Crystal	Symmetry	Method	B_0 [GPa]
CaLi4O	#129	r2SCAN meta-GGA	25
C15 Ir2Nd	-	r2SCAN meta-GGA	200
HfZn12Sr26O40	#8	r2SCAN meta-GGA	92
Mg2Ba2As2S	#166	r2SCAN+rVV10	49
Sr2BaCsGe4	#59	r2SCAN meta-GGA	26
boron monoselenide	#166	r2SCAN+rVV10	51
AgPd14CsBS2	#1	r2SCAN meta-GGA	68
Ca5N3	#12	r2SCAN+rVV10	50
Ge30Sb7	#10	r2SCAN+rVV10	54
InSr5	#62	r2SCAN meta-GGA	14
Ti3Y2O9	#62	r2SCAN meta-GGA	153
Tc9CrAs19Te	#6	r2SCAN+rVV10	138